First-principles data

TiSrO3 (P4mm, tetragonal) / DFT (LDA) / calculated band gap 1.80 eV; vs observed: TiSrO3 (perovskite): band gap 3.2 eV (approximate value)
VHf2TaC2 (Cm, monoclinic), fixed TaNb2VC2 cell / DFT-PBEsol / electronic density of states near the Fermi level (within about 0.2 eV) 0.906 states/eV per atom
ZrO2 (Pbcn, orthorhombic), sheared by +2.25% between the [100] and [001] axes / DFT-PBEsol / CBM effective mass 1.02 m_e
rutile TiO2 (P42/mnm), +5.4% shear strain between [110] and [001] / AM05 / hole conductivity effective mass (directional harmonic mean) 4.517 m_e / elastic strain energy 11.21 meV atom⁻¹ / shearing stress 6.379 GPa; vs observed: unstrained TiO2 (anatase, I41/amd): hole mass 0.8 m_e (298 K)
ZrSi6C7 (R3m, rhombohedral) / r2SCAN+rVV10 / calculated band gap 1.10 eV
PdRuMn6N2 (P4/mmm, tetragonal) / DFT-PBE (remark: doubtful) / ΔHf -0.24 eV atom⁻¹
ordered W0.5Mo0.5SSe (P-6m2, hexagonal), under uniaxial strain of +1.5% in the [1-100] direction / PBE+D3(BJ) / minimum optical phonon frequency ω_min at the Γ point (imaginary modes negative) 28.70 1/cm
CoFeMn2 (P4mm, tetragonal), +1.5% equibiaxial strain in (110) / DFT-PBE / V/N 11.7 Å³ per atom
Nb2Hf3N5 (R-3m, rhombohedral) / r2SCAN+rVV10 / electronic density of states near the Fermi level (within about 0.2 eV) 0.333 states/eV per atom
Ni3Y2PCl (R3m, rhombohedral), under uniaxial strain of -1% in the [0001] direction / DFT-PBE / calculated band gap 0.00 eV
GaCl3, sheet / SevenNet-0 (machine-learned potential) / ΔHf -1.15 eV atom⁻¹
GaS, nanosheet / DFT-PBEsol (remark: without LO-TO splitting) / maximum zone-center phonon frequency (no LO-TO splitting) 371 1/cm
ordered In0.5Ga0.5N (P3m1, trigonal) / DFT-PBE (remark: doubtful: it includes the strain energy of another functional's geometry) / ΔHf -0.21 eV atom⁻¹
SrPbSn2O6 (P4/mmm) / DFT-PBEsol / ΔHf -1.85 eV atom⁻¹
ordered Sb2Se1.5Te1.5 (Pmn2_1, orthorhombic), +1% (010) biaxial strain, out-of-plane dimension fixed / PBE+D3(BJ) (remark: doubtful) / CBM effective mass 0.18 m_e
zinc blende GeC (F-43m, cubic) / r2SCAN+rVV10 / calculated direct band gap 3.791 eV
alpha-MnTe, +2.4% (0001) biaxial strain, out-of-plane dimension fixed / DFT-PBE / total magnetic moment per atom 0.00 μB per atom
NiPtFe (P3m1, trigonal), -1.5% equibiaxial strain in (0001) / EAM (force field) / V/N 11.9 Å³ per atom
TiTaN2 (Imm2, orthorhombic) / PET-OMat-S (machine-learned potential) (remark: without LO-TO splitting) / maximum zone-center phonon frequency (no LO-TO splitting) 595 1/cm
Li4Nb3Ti (Im-3m, cubic), -3% equibiaxial strain in (111) / DFT-PBE / V/N 14.8 Å³ per atom
AlCuTe2 (I-42d, tetragonal) / PET-OMAD-S (machine-learned potential) / second-order elastic constant C44 29.76 GPa / isotropic Poisson ratio (VRH) 0.332 / longitudinal sound velocity vl (polycrystalline) 3.988 km s⁻¹ / polycrystalline transverse sound velocity 2.000 km s⁻¹ / Debye temperature from elastic constants 222.7 K; vs observed: Debye temperature 303 K (chalcopyrite)
Sc3B5As8 (Pm, monoclinic) / DFT (LDA) (remark: doubtful: it includes the strain energy of another functional's geometry) / ΔHf -0.23 eV atom⁻¹
BiKGe2P4 (I-4, tetragonal) / DFT-PBE (remark: doubtful: the gap is so narrow that the bands may be inverted) / CBM effective mass 0.23 m_e
ordered GaP0.5As0.25Sb0.25 (Cm, monoclinic) / GFN1-xTB (tight binding) / bulk modulus K 62 GPa